1. CaSnTe2 (space group R-3m): PET-OMat-S (machine-learned potential) C44 32.54 GPa, ν_VRH 0.250, polycrystalline longitudinal sound velocity 3.610 km s⁻¹, transverse wave speed c_T in a polycrystalline solid 2.085 km s⁻¹, θ_D from the mean sound velocity 214.1 K